DFT results

| formula | space group | theory | result |
|---|---|---|---|
| SnLa2Se | I41/amd | HSE06 | density ρ 6.16 g/cm^3; E_hull (compound itself excluded from the hull) 16 meV per atom |
| ordered Hf0.5Zr0.5W2 | F-43m | r²SCAN | density ρ 15.20 g/cm^3; E_hull (compound itself excluded from the hull) 0 meV per atom; E_coh 7.49 eV atom⁻¹; density of states at the Fermi level 0.37 per eV per atom |
| m-Nb12O29 | - | r2SCANh | density ρ 4.58 g/cm^3; E_hull (compound itself excluded from the hull) -3 meV per atom |
| olivine ZnLu2S4 | - | r²SCAN | density ρ 5.68 g/cm^3; E_hull (compound itself excluded from the hull) 12 meV per atom; E_coh 5.06 eV atom⁻¹ |